The reaction Ru(PhEt)(Et-chd) → Ru(PhEt)* + Et-chd (Ru(PhEt)(Et-chd) = (1-ethyl-1,4-cyclohexadiene)(ethylbenzene)ruthenium) at a full inhibitor layer of acetic acid (bound by AcOH + OH* → C2H3O2* + H2O; 3.4 per nm²), less one molecule per cell, on a-SiO2 (4.1 OH/nm²) (lateral cell area 1.45 nm², under 10 Pa of gas) was studied in transition-state theory on optB88-vdW//r2SCAN+rVV10 (remark: not checked against measurements; crowded by its periodic images; from a constrained structure, not a true saddle; one patch of a glass that a learned potential made; the constraint may raise the top; the separated products may be too high; the slab has a lower form; the true top may be higher; with estimated vibrations), where its log10 of the net rate per site in s⁻¹ at 150 °C, ignoring competing reactions equals -18.5, its log10 of the net rate per site in s⁻¹ at 250 °C, ignoring competing reactions equals -15.4 and its log10 of the net rate per site in s⁻¹ at 350 °C, ignoring competing reactions equals -13.2.

Within transition-state theory on rev-vdW-DF2//r2SCAN+rVV10, the reaction O-H* + HfCl4 → O-HfCl3* + HCl at a full inhibitor layer of (dimethylamino)trimethylsilane (bound by SiMe3(NMe2) + H* → SiC3H9* + C2H7N; 2.5 per nm²) on amorphous HfO2 with 6.7 OH per nm² (1.19 nm² cell, gas at 10 Pa) (remark: not checked against measurements; one patch of a glass that a learned potential made; with estimated vibrations) is found to have a log10 of the net rate per site in s⁻¹ at 150 °C, ignoring competing reactions of -2.5, a log10 of the net rate per site in s⁻¹ at 250 °C, ignoring competing reactions of -2.4 and a log10 of the net rate per site in s⁻¹ at 350 °C, ignoring competing reactions of -2.3.

The reaction Ru(EtCp)2 → C14H17Ru* + H* (by C-H scission; Ru(EtCp)2 = bis(ethylcyclopentadienyl)ruthenium) at a full inhibitor layer of 2,2,6,6-tetramethyl-3,5-heptanedione (enol) (bound by Hthd → C11H19O2* + ½ H2; 1.9 per nm²) on bare Ru(0001) slab (lateral cell area 1.57 nm², under 10 Pa of gas) was studied in transition-state theory on optB88-vdW//r2SCAN+rVV10 (remark: not checked against measurements; an unconfirmed saddle; assumes that the H is carried off; with estimated vibrations), where its log10 of the net rate per site in s⁻¹ at 150 °C, ignoring competing reactions equals -11.1, its log10 of the net rate per site in s⁻¹ at 250 °C, ignoring competing reactions equals -9.3 and its log10 of the net rate per site in s⁻¹ at 350 °C, ignoring competing reactions equals -8.1.

The reaction N-H* + SiMe3(NEt2) → N-SiMe3* + HNEt2 (SiMe3(NEt2) = (diethylamino)trimethylsilane) on amorphous Si3N4 with 4.3 NH2 and 4.3 NH per nm² (1.16 nm² cell, gas at 10 Pa) was studied in transition-state theory on rev-vdW-DF2//r2SCAN+rVV10 (remark: this method missed its lab check on sticking probabilities; its edge-sharing tetrahedra may be unusually reactive; one patch of a glass that a learned potential made; the slab has a lower form), where its log10 of the net rate per site in s⁻¹ at 150 °C, ignoring competing reactions equals -13.0, its log10 of the net rate per site in s⁻¹ at 250 °C, ignoring competing reactions equals -11.2, its log10 of the net rate per site in s⁻¹ at 350 °C, ignoring competing reactions equals -9.9 and its log10 of the net rate per site in s⁻¹ at 450 °C, ignoring competing reactions equals -9.0.

Within transition-state theory on optB88-vdW//r2SCAN+rVV10, the reaction [I]* + Hf(NMe2)4 → NMe2* + [I]Hf(NMe2)3 (Hf(NMe2)4 = tetrakis(dimethylamido)hafnium) at a full inhibitor layer of iodoethane (bound by EtI → C2H4* + I* + ½ H2; 2.7 per nm²), less one molecule per cell, on bare W(110) slab (lateral cell area 1.48 nm², under 10 Pa of gas) (remark: not checked against measurements; from a constrained structure, not a true saddle; the reference layer relaxed to a lower form; with estimated vibrations) is found to have a log10 of the net rate per site in s⁻¹ at 150 °C, ignoring competing reactions of -4.8, a log10 of the net rate per site in s⁻¹ at 250 °C, ignoring competing reactions of -5.2 and a log10 of the net rate per site in s⁻¹ at 350 °C, ignoring competing reactions of -5.4.

The reaction [C2H3O2]* + MoF6 → F* + [C2H3O2]MoF5* at a full inhibitor layer of acetic acid (bound by AcOH → C2H3O2* + ½ H2; 5.6 per nm²), less one molecule per cell, on clean TiN(100) (lateral cell area 1.78 nm², under 10 Pa of gas) was studied in transition-state theory on r2SCAN+rVV10 (remark: not checked against measurements; other bonds change too; the product can fall back, so it assumes a further step that takes 1 s; with estimated vibrations), where its log10 of the net rate per site in s⁻¹ at 250 °C, ignoring competing reactions equals -19.0, its log10 of the net rate per site in s⁻¹ at 400 °C, ignoring competing reactions equals -14.7 and its log10 of the net rate per site in s⁻¹ at 550 °C, ignoring competing reactions equals -12.1.

Within transition-state theory on rev-vdW-DF2//r2SCAN+rVV10, the reaction O-H* + MoOCl4 → O-MoOCl3* + HCl at a full inhibitor layer of ethanol (bound by EtOH + OH* → C2H5O* + H2O; 5.4 per nm²) on a-Al2O3 (7.2 OH/nm²) (lateral cell area 1.11 nm², under 10 Pa of gas) (remark: not checked against measurements; an unconfirmed saddle; one patch of a glass that a learned potential made; the separated products may be too high; the slab has a lower form; with estimated vibrations) is found to have a log10 of the net rate per site in s⁻¹ at 250 °C, ignoring competing reactions of -1.4, a log10 of the net rate per site in s⁻¹ at 400 °C, ignoring competing reactions of -1.1 and a log10 of the net rate per site in s⁻¹ at 550 °C, ignoring competing reactions of -0.8.

The reaction Hf(OtBu)4 → C16H35HfO4* + H* (by C-H scission; Hf(OtBu)4 = tetrakis(tert-butoxo)hafnium) at a full inhibitor layer of 3-hexyne (bound by hexyne → C6H9* + ½ H2; 2.7 per nm²) on bare Cu(111) (1.48 nm² cell, gas at 10 Pa) was studied in transition-state theory on rev-vdW-DF2//r2SCAN+rVV10 (remark: not checked against measurements; assumes that the H is carried off; the inhibitors move aside, over an unknown barrier; with estimated vibrations), where its log10 of the net rate per site in s⁻¹ at 150 °C, ignoring competing reactions equals -24.7, its log10 of the net rate per site in s⁻¹ at 250 °C, ignoring competing reactions equals -21.0 and its log10 of the net rate per site in s⁻¹ at 350 °C, ignoring competing reactions equals -18.5.